We ran hybrid DFT (HSE06) on a Sn substitutional on Si in alpha-quartz silica (charge -1, spin 1/2, about C1 symmetry, nucleus: O with 2 Si at 1.61 to 1.62 Å, 3.33 Å from the atom with the most spin) (remark: a lower, rearranged state exists) and found that its ¹⁷O principal hyperfine coupling constant (smallest in magnitude) is -18.2 MHz, its ¹⁷O principal hyperfine coupling constant (middle by magnitude) is -18.2 MHz, its ¹⁷O A-tensor eigenvalue of largest magnitude is -23.7 MHz and its core-polarization contribution to the ¹⁷O isotropic hyperfine coupling constant is 0.97 MHz.
We ran hybrid DFT (HSE06) on a N substitutional on O neighboring a H interstitial in monoclinic hafnia (charge +1, spin 1/2, on the O site with 3 Hf at a mean 2.08 Å, about C1 symmetry, nucleus: O with 3 Hf at 2.05 to 2.16 Å, 2.5 Å from the atom with the most spin) (remark: this charge is never the stable one) and found that its ¹⁷O principal hyperfine coupling constant (smallest in magnitude) is -4.67 MHz, its ¹⁷O principal hyperfine coupling constant (middle by magnitude) is -5.08 MHz, its ¹⁷O A-tensor eigenvalue of largest magnitude is -56.8 MHz and its core-polarization contribution to the ¹⁷O isotropic hyperfine coupling constant is 14.5 MHz.